Task: estimate the r²SCAN result for Fe<sub>2</sub>PdPtNi<sub>4</sub>B<sub>4</sub> (Amm2, orthorhombic).
Answer: average nearest-neighbor distance around Pt (CN = 15) 2.561 Å